Calculated properties

| crystal | space group | case | theory | remark | result | observed |
|---|---|---|---|---|---|---|
| NbW3Se8 | P-6m2 | +3% biaxial strain in the (0001) plane | r²SCAN+rVV10 | - | relative change in the (0001) interplanar spacing -1.204 % | - |
| trigonal SnSi4C5 | P3m1 | at 3 GPa | PBEsol+D3 | - | calculated minimum direct band gap 2.154 eV | - |
| double perovskite Ba2ZnOsO6 | - | - | DFT-PBE | - | average volume per atom 13.6 Å^3/atom | - |
| tetragonal Ba3HfPb2O9 | P4/mmm | - | WC | doubtful | N(E) within ~0.4 eV of E_F 0.057 states/eV per atom | - |
| rhombohedral Cd5S3Se2 | R3m | - | PBE+D4 | - | harmonic average of the effective mass of holes over crystal directions 0.272 m_e | - |
| tetragonal HfZr2SnS8 | I-4 | at 2 GPa | DFT-PBEsol | - | volumetric change -1.889 % | - |
| V2H | C2/m | - | optB88-vdW | - | average volume per atom 9.6 Å^3/atom | - |
| Heusler AuCuZn2 | Fm-3m | +2% uniaxial strain along [111], other dimensions held | PBEsol+D3(BJ) | - | calculated bandgap energy 0.00 eV | - |
| KTlBr2 | P-3m1 | - | SevenNet-l3i5 (machine-learned potential) | - | formation energy from the elements -1.40 eV/atom | - |
| CuAuSb | P4/nmm | - | PET-OMat-S (machine-learned potential) | - | formation energy from the elements 0.10 eV/atom | - |
| TiOSe | F-43m | - | DFT-PBEsol | - | average volume per atom 15.1 Å^3/atom | - |
| CdMg2ZnTe4 | P-42m | +2% uniaxial strain along [100], other dimensions held | DFT-PBEsol | - | calculated bandgap energy 1.38 eV | - |
| HgZnCl4 | - | sheet, on the lattice of HgZnBr4 | LAK | - | CBM depth below vacuum 4.84 eV | - |
| MnFeNi2 | C2/m | +1% uniaxial strain along [100] | MACE-MPA-0 (machine-learned potential) | not the ground state | strain-induced change in total energy 1.067 meV atom⁻¹; uniaxial stress (tension positive) 2.955 GPa | - |
| rhombohedral Pb3Ge2Se5 | R-3m | at 1 GPa | PET-OMat-S (machine-learned potential) | - | average volume per atom 26.5 Å^3/atom | - |
| K2TaNbO6 | Fm-3m | - | DFT-PBEsol | - | average high-frequency dielectric constant 5.869; zero-frequency electronic refractive index (directional average) 2.423; double refraction (n_e − n_o) 0.000 | KTa0.5Nb0.5O3 (alloy): refractive index = 2.275 (film, at 488 nm) |
| hexagonal MgS | P63mc | - | DFT (LDA) | - | calculated bandgap energy 3.35 eV | - |
| Ca2ZrSnO6 | P4/mmm | - | DFT-PBE | - | electron band mass 0.32 m_e | - |
| trigonal K3NaS2O8 | P-3m1 | (10-10) in-plane biaxial strain of +2.4%, no out-of-plane cell relaxation | rSCAN | - | electron band mass 0.51 m_e | - |
| B1 PbTe | - | -1% equibiaxial strain in (110) | rev-vdW-DF2 | - | strain-induced change in total energy 1.787 meV atom⁻¹; half-trace of the in-plane stress tensor (compression negative) -0.805 GPa | - |
| monoclinic KNaH4N2 | Pm | - | DFT (LDA) | doubtful | harmonic average of the effective mass of holes over crystal directions 1.092 m_e | - |
| tetragonal TiWC2 | P4/mmm | - | DFT-PBE | - | c13 113.7 GPa; c33 750.9 GPa; c44 184.2 GPa; Hill-averaged Poisson ratio 0.220; longitudinal wave velocity of the polycrystalline aggregate 7.665 km/s; transverse elastic wave velocity in the polycrystal 4.595 km/s | - |
| monoclinic Sn2Te3S | Cm | - | PBEsol+D3(BJ) | - | N(E) within ~0.4 eV of E_F 0.439 states/eV per atom | - |
| orthorhombic SnTi3N4Cl4 | Cmm2 | - | DFT (LDA) | - | calculated bandgap energy 1.14 eV | - |